Calculated properties

Compound	Symmetry	Case	Functional	Activation energy for dissociative chemisorption of H$_2$(g) (ML potential energies and geometries) [eV]
orthorhombic Y$_6$NiAl$_2$	Immm	(100) surface plane	PET-MAD (on structures that it relaxed, not DFT)	0.00